DFT results

| compound | space group | method | remark | ω$_{max}$(Γ) [1/cm] |
|---|---|---|---|---|
| Hf$_2$Ni$_2$Zn$_3$ | No. 12 | PBEsol | without LO-TO splitting | 263 |
| Sc3Te4 | C2/m | PBEsol | without LO-TO splitting | 269 |
| MgHg3SeTe3 | R3m | PBEsol | without LO-TO splitting | 254 |
| Sc$_4$Rh$_5$In | No. 123 | PET-OMAD-S+D3(BJ) (machine-learned potential) | without LO-TO splitting | 328 |
| LaCuNiGe$_2$ | No. 129 | PBEsol | without LO-TO splitting | 256 |
| Rh$_5$Cu | No. 12 | PBEsol | without LO-TO splitting | 238 |
| MgIr$_2$O$_6$ | No. 136 | MACE-MPA-0 (machine-learned potential) | without LO-TO splitting | 650 |
| Ti$_3$Co$_2$Au$_3$ | No. 189 | PBEsol | without LO-TO splitting | 246 |
| Ti$_5$VGa$_6$ | No. 71 | PET-OMat-S (machine-learned potential) | without LO-TO splitting | 274 |
| RuRh$_2$NiAl$_4$ | No. 99 | PBEsol | without LO-TO splitting | 412 |
| WMnFeAl | No. 216 | MACE-MPA-0 (machine-learned potential) | without LO-TO splitting | 342 |
| SrMnZrN$_3$ | No. 11 | r2SCAN | doubtful; without LO-TO splitting | 672 |